Computed values

crystal & case & theory & remark & result & experiment \\
\hline
ML WSSe (Se side down)/Ag(110) interface & - & r2SCAN+rVV10 with HSE06 band edges & this method failed a lab check: a barrier's change between two contacts, against spectra & electron Schottky barrier 0.612 eV; hole Schottky barrier 1.318 eV & - \\
monolayer PdS2 on PdTe2 & - & r2SCAN+rVV10 with HSE06 band edges & this method failed a lab check: a barrier's change between two contacts, against spectra & electron Schottky barrier 0.707 eV; hole Schottky barrier 1.53 eV & - \\
a-Y0.6B0.4O1.5/Si & - & r2SCAN with hybrid band edges & a learned potential made the glass; this method failed its lab check & ΔEc (insulator relative to the semiconductor) 2.144 eV; ΔEv (hole barrier) 3.558 eV & - \\
Se in place of Si at the interface of NiSi(010) on Si(001) & 1.69×10¹⁴ per cm² & r²SCAN & a lone dopant may differ; an idealized interface; this method failed its lab check & electron SBH 0.27 eV; Schottky barrier height for holes 0.51 eV & - \\
ScGe on top of 4H-SiC(0001) & - & r2SCAN with HSE06 band edges & this method failed its lab check & electron Schottky barrier 1.18 eV; hole Schottky barrier 1.96 eV & - \\
Pm-3m AuZn(100) on Pmc21 ScAlN2(010) [wurtzite (10-10)] & - & r2SCAN+rVV10 with HSE06 band edges & this method failed a lab check: a barrier's change between two metals on one substrate & electron Schottky barrier 1.75 eV; hole Schottky barrier 2.46 eV & - \\
interstitial H at the MoSi2(110)/Si(001) interface & 1.12 x 10^14 cm^-2 & HSE & an idealized interface; the same calculation in r2SCAN failed its lab check & electron SBH 0.79 eV; Schottky barrier height for holes 0.36 eV & - \\
CoAl on top of AlP(001) & - & r2SCAN with HSE06 band edges & this method failed a lab check: a barrier's change between two contacts on one III–V crystal; this method failed a lab check: a barrier's change between two nitrides or other such compounds on Si or Ge & electron Schottky barrier 0.73 eV; hole Schottky barrier 1.53 eV & - \\
film of TiAl3(112) on MgB7(011) & - & r2SCAN+rVV10 with HSE06 band edges & this method failed a lab check: a barrier's change between two metals on one substrate & electron Schottky barrier 1.12 eV; hole Schottky barrier 1.03 eV & - \\
α-FeSi2 on top of Si(111) & - & r2SCAN with HSE06 band edges & this method failed its lab check & electron Schottky barrier 0.68 eV; hole Schottky barrier 0.43 eV & FeSi2 on Si: Schottky barrier for electrons = 0.67 eV (n-type Si) \\
Ni3Si on GaAs(001) & - & r2SCAN with HSE06 band edges & this method failed its lab check & electron Schottky barrier 0.82 eV; hole Schottky barrier 0.41 eV & - \\
film of Hf(10-10) on PtS(110) & - & r2SCAN+rVV10 with HSE06 band edges & this method failed a lab check: a barrier's change between two metals on one substrate & electron Schottky barrier 0.44 eV; hole Schottky barrier 1.13 eV & - \\
film of Nb3Ge(110) on Ca2Nb2O7(110) & - & r2SCAN+rVV10 with HSE06 band edges & this method failed a lab check: a barrier's change between two metals on one substrate & electron Schottky barrier 0.30 eV; hole Schottky barrier 2.63 eV & - \\
La2Ni3 on top of 4H-SiC(0001) & - & r2SCAN with HSE06 band edges & this method failed its lab check & electron Schottky barrier 1.19 eV; hole Schottky barrier 1.95 eV & - \\
film of AuZn(100) on PbO(100) & - & r2SCAN+rVV10 with HSE06 band edges & this method failed a lab check: a barrier's change between two metals on one substrate & electron Schottky barrier 1.25 eV; hole Schottky barrier 1.65 eV & - \\
film of YAg(111) on hexagonal BN(0001) & - & r2SCAN+rVV10 with HSE06 band edges & this method failed a lab check: a barrier's change between two metals on one substrate & electron Schottky barrier 0.77 eV; hole Schottky barrier 4.74 eV & - \\